{"formula": "CsRb2CrF6", "sg": "Fm-3m, no. 225", "xc": "HSE06 hybrid DFT", "remark": "doubtful: the cell and its end members may not have kept one structure", "mixing energy relative to Rb3CrF6 and Cs3CrF6 in the Fm-3m structure [meV per atom]": 41.28}